Calculated properties

Crystal	System	Method	Remark	Result
OH-terminated α-cristobalite SiO2(101), 4.9 single SiOH/nm²	reaction O-SiCl3* + H2O → O-SiCl2(OH)* + HCl (co-reactant's ligand exchange; following O-H* + SiCl4 → O-SiCl3* + HCl; the grafted Si is bonded to one O of the surface), 1.63 nm² slab cell	ωB97M-V//r2SCAN+rVV10 with a CCSD(T) cluster correction	r2SCAN+rVV10 missed its lab check on barriers; a higher saddle may lie on the way	forward reaction barrier from the adsorbed state 0.92 eV; TS energy vs. separated reactants 0.24 eV; reverse barrier from the adsorbed products 1.04 eV
amorphous InGaZnO4 of low density (5.24 g/cm³)	O atom (bonded to 1 In, 1 Ga and 2 Zn at 1.89 to 2.21 Å), defect-free, quenched sample 1	r2SCAN	such values missed their lab check; a learned potential made the glass; the sign means little, as η is near 1	¹⁷O quadrupole coupling constant (C_Q) 1.75 MHz; asymmetry ηQ of the quadrupole coupling tensor 0.90